Simulation summary

1. zinc-blende Ge0.5Si0.5, point defect B_{Si}: r2SCAN with HSE06 band edges transition level above valence band (0/-1) 0.03 eV, transition level below conduction band (0/-1) 1.07 eV